DFT results

1. InAg2Au3 (P-6m2, #187), neutral vacant indium site, 24-atom cell: r²SCAN+SOC (remark: doubtful) DOS near E_F (about ±0.4 eV) 0.329 states/eV per atom
2. Al4YMg (P-3m1, #164): HSE DOS near E_F (about ±0.4 eV) 0.388 states/eV per atom